InGaZnO4 with an amorphous structure, In atom (neighbours O at 2.08, 2.14, 2.18, 2.19 and 2.27 Å; H at 1.90 Å; nearest metal Ga at 2.98 Å; 1.9 Å from the defect) at an O vacancy holding two H (charge 0; as two H on metals; the missing O was bonded to 3 In and 1 Zn; nearest metals In at 1.8 Å, Zn at 2.0 Å, In at 2.2 Å, In at 2.6 Å and Ga at 3.5 Å)
functional: LAK on r²SCAN geometries
remark: such values missed their lab check, which had only other elements; a learned potential made the glass; includes a lasting rearrangement of the glass
¹¹⁵In nuclear quadrupole coupling constant (C_Q): -151 MHz
electric field gradient asymmetry parameter: 0.64